Computed values

Pu2H3Cl (P-3m1); r2SCAN; average Bader volume per Pu atom: 21.3 Å3; average Bader volume per H atom: 7.2 Å3; average Bader volume per Cl atom: 24.3 Å3
LaRu (#194); r2SCAN; average Bader volume per La atom: 24.2 Å3; average Bader volume per Ru atom: 26.8 Å3
MgAu4Zn2Ga (R-3m); r2SCAN; dNN(Au–Ga): 2.70 Å; dNN(Au–Zn): 2.71 Å; dNN(Mg–Au): 2.79 Å
Au6Ge2Sb (C2/m); r2SCAN; average Au Bader charge: -0.32 e; average Ge Bader charge: 0.60 e; average Sb Bader charge: 0.72 e
Ba2PdPt4Ge3 (#115); r2SCAN; reflectance at a wavelength of 450 nm: 43 %; reflectance at a wavelength of 550 nm: 47 %; reflectance at a wavelength of 633 nm: 50 %; reflectance at a wavelength of 650 nm: 51 %
Sr3IrIn (Pmmn); r2SCAN; average Bader volume per Sr atom: 25.8 Å3; average Bader volume per Ir atom: 49.7 Å3; average Bader volume per In atom: 51.5 Å3
Mg3Au4Ga (#123); r2SCAN; Fermi-level density of states: 0.25 per eV per atom
Sc4SnSbTe2 (P2/m); r2SCAN+rVV10; modulus of rigidity: 41.0 GPa; modulus of elasticity: 102 GPa; ν: 0.25; crystallographic density Dx: 5.54 g/cm³; B: 67.8 GPa; universal elastic anisotropy index: 0.92